First-principles data

With rev-vdW-DF2//r²SCAN+rVV10, we obtain for the reaction HfCl4 → HfCl3* + Cl* at a full inhibitor layer of butyltrihydroxysilane (bound by Si(nBu)(OH)3 → SiC4H11O3* + ½ H2; 5.1 per nm²) on bare (0001) face of ruthenium (lateral cell area: 1.57 nm²) (remark: not checked against measurements; the inhibitors move aside, over an unknown barrier; the top may be a constrained point on the way into the layer; the top of the way in, as none of the reaction's own was located) a transition-state energy referenced to the reactants at infinite separation of 0.39 eV and a TS energy on the inhibited surface relative to that on the uninhibited surface, each at its best site of 2.72 eV.
Calculations on the reaction Hf(NMe2)4 → C8H23HfN4* + H* (by C-H scission; Hf(NMe2)4 = tetrakis(dimethylamido)hafnium) at a full inhibitor layer of phenylphosphonic acid (bound by PhPO3H2 → PC6H6O3* + ½ H2; 2.0 per nm²), less one molecule per cell, on bare (110) face of tungsten (lateral cell area: 1.48 nm²) with optB88-vdW//r²SCAN+rVV10 (remark: not checked against measurements) yield a transition-state energy referenced to the reactants at infinite separation of -1.74 eV, an activation energy from the adsorbed state of 0.35 eV, a TS energy on the inhibited surface relative to that on the uninhibited surface, each at its best site of 1.19 eV and an E(adsorbed products) − E(separated reactants) of -2.35 eV.
With optB88-vdW//r²SCAN+rVV10, we obtain for the reaction O-H* + HfCp(NMe2)3 → O-Hf(C5H5)(NMe2)2* + HNMe2 (HfCp(NMe2)3 = (cyclopentadienyl)tris(dimethylamido)hafnium) at a full inhibitor layer of benzotriazole (bound by benzotriazole + OH* → C6H4N3* + H2O; 4.2 per nm²) on a-HfO2 (6.7 OH/nm²) (lateral cell area: 1.19 nm²) (remark: not checked against measurements; a surface atom is drawn up, over an unknown barrier; from a constrained structure, not a true saddle; one patch of a glass that a learned potential made) a transition-state energy referenced to the reactants at infinite separation of 3.22 eV, an activation energy from the adsorbed state of 4.41 eV and a TS energy on the inhibited surface relative to that on the uninhibited surface, each at its best site of 4.96 eV.
With rev-vdW-DF2//r²SCAN+rVV10, we obtain for the reaction Ru(tmm)(CO)3 → Ru(CO)3* + tmm* (Ru(tmm)(CO)3 = tricarbonyl(trimethylenemethane)ruthenium) at a full inhibitor layer of isopropanol (bound by iPrOH → C3H7O* + ½ H2; 3.4 per nm²), less one molecule per cell, on bare (111) face of copper (lateral cell area: 1.48 nm²) (remark: not checked against measurements; from a constrained structure, not a true saddle; the inhibitors move aside, over an unknown barrier; the top may be a constrained point on the way into the layer) a transition-state energy referenced to the reactants at infinite separation of 0.11 eV and a TS energy on the inhibited surface relative to that on the uninhibited surface, each at its best site of 0.11 eV.
With r²SCAN+rVV10, we obtain for the reaction RuCpEt(CO)2 → Ru(C5H5)(CO)2* + Et* (RuCpEt(CO)2 = dicarbonyl(cyclopentadienyl)(ethyl)ruthenium) at a full inhibitor layer of acetic acid (bound by AcOH → C2H3O2* + ½ H2; 5.6 per nm²), less one molecule per cell, on bare TiN(100) (1.78 nm² cell) (remark: not checked against measurements) a transition-state energy referenced to the reactants at infinite separation of 0.47 eV, an activation energy from the adsorbed state of 1.71 eV, a TS energy on the inhibited surface relative to that on the uninhibited surface, each at its best site of 0.80 eV and an E(adsorbed products) − E(separated reactants) of -0.46 eV.